B1 Ca1 Ni4 (P6/mmm) was studied in PBEsol+DMFT at 600 K with a fixed double counting, paramagnetic, where its paramagnet's gap by DMFT equals 0.0 eV, its mass enhancement by DMFT equals 1.55, its electronic heat capacity coefficient γ by DMFT, per formula unit equals 9.0 mJ/(mol K²), its largest instantaneous local moment along one axis by DMFT equals 1.00 μB and its paramagnet's largest lasting local moment along one axis by DMFT equals 0.26 μB.
Within PBEsol+DMFT at 600 K with a fixed double counting, paramagnetic, Bi1 Ti2 Zr1 (Cmcm) is found to have a paramagnet's gap by DMFT of 0.0 eV, a mass enhancement by DMFT of 1.21, an electronic heat capacity coefficient γ by DMFT, per formula unit of 10.5 mJ/(mol K²), a largest instantaneous local moment along one axis by DMFT of 1.69 μB and a paramagnet's largest lasting local moment along one axis by DMFT of 0.22 μB.
C3 Nb1 Ti5 (C2/m) was studied in r²SCAN+DMFT at 600 K with a fixed double counting, paramagnetic, where its paramagnet's gap by DMFT equals 0.0 eV, its mass enhancement by DMFT equals 1.14, its electronic heat capacity coefficient γ by DMFT, per formula unit equals 13.2 mJ/(mol K²), its largest instantaneous local moment along one axis by DMFT equals 1.70 μB and its paramagnet's largest lasting local moment along one axis by DMFT equals 0.10 μB.
Within r²SCAN+DMFT at 600 K with a fixed double counting, paramagnetic, Al1 Mn2 Ru1 (F-43m) is found to have a paramagnet's gap by DMFT of 0.0 eV, a largest instantaneous local moment along one axis by DMFT of 3.29 μB and a lasting local moment by DMFT of 2.97 μB.
Within PBEsol+DMFT at 600 K with a fixed double counting, paramagnetic, Fe1 P1 V1 (Pnma) is found to have a paramagnet's gap by DMFT of 0.0 eV, a mass enhancement by DMFT of 1.37, an electronic heat capacity coefficient γ by DMFT, per formula unit of 3.9 mJ/(mol K²), an instantaneous local moment by DMFT of 1.875 μB and a lasting local moment by DMFT of 0.28 μB.
Cr2 Rh3 (I4/mmm) was studied in PBEsol+DMFT at 600 K with a fixed double counting, paramagnetic, where its paramagnet's gap by DMFT equals 0.0 eV, its mass enhancement by DMFT equals 2.00, its electronic heat capacity coefficient γ by DMFT, per formula unit equals 23.7 mJ/(mol K²), its largest instantaneous local moment along one axis by DMFT equals 2.52 μB and its paramagnet's largest lasting local moment along one axis by DMFT equals 1.30 μB.
Within r²SCAN+DMFT at 600 K with a fixed double counting, paramagnetic, Mn6CoRu (P4/mmm) (double counting: fixed, bands: r2scan, kelvin: 600) is found to have a paramagnet's gap by DMFT of 0.0 eV, a paramagnet's largest lasting local moment along one axis by DMFT of 3.19 μB and a largest instantaneous local moment along one axis by DMFT of 3.45 μB.
Within r²SCAN+DMFT at 600 K with a fixed double counting, paramagnetic, Hf1 Mo2 Nb6 (C2/m) is found to have a paramagnet's gap by DMFT of 0.0 eV, a mass enhancement by DMFT of 1.07, an electronic heat capacity coefficient γ by DMFT, per formula unit of 23.5 mJ/(mol K²), an instantaneous local moment by DMFT of 1.719 μB and a lasting local moment by DMFT of 0.09 μB.
Within r²SCAN+DMFT at 600 K with a fixed double counting, paramagnetic, C3 Hf2 Ti1 (P-3m1) is found to have a paramagnet's gap by DMFT of 0.0 eV, a mass enhancement by DMFT of 1.02, an electronic heat capacity coefficient γ by DMFT, per formula unit of 1.8 mJ/(mol K²), a largest instantaneous local moment along one axis by DMFT of 1.45 μB and a paramagnet's largest lasting local moment along one axis by DMFT of 0.06 μB.
L12-ordered Fe3Au (double counting: fixed, bands: r2scan, kelvin: 600) was studied in r²SCAN+DMFT at 600 K with a fixed double counting, paramagnetic, where its paramagnet's gap by DMFT equals 0.0 eV, its paramagnet's largest lasting local moment along one axis by DMFT equals 2.08 μB and its largest instantaneous local moment along one axis by DMFT equals 2.52 μB.
Co1 Mn1 (Pm-3m) (double counting: fixed, bands: pbesol, kelvin: 600) was studied in PBEsol+DMFT at 600 K with a fixed double counting, paramagnetic, where its paramagnet's gap by DMFT equals 0.0 eV, its lasting local moment by DMFT equals 3.22 μB and its largest instantaneous local moment along one axis by DMFT equals 3.46 μB.
Experimentally, TiCo (Pm-3m) has a band gap of 0 eV (a metal, no gap). B2 TiCo (double counting: fixed, bands: pbesol, kelvin: 600) was studied in PBEsol+DMFT at 600 K with a fixed double counting, paramagnetic, where its paramagnet's gap by DMFT equals 0.0 eV, its mass enhancement by DMFT equals 1.68, its electronic heat capacity coefficient γ by DMFT, per formula unit equals 10.7 mJ/(mol K²), its paramagnet's largest lasting local moment along one axis by DMFT equals 0.47 μB and its largest instantaneous local moment along one axis by DMFT equals 1.62 μB.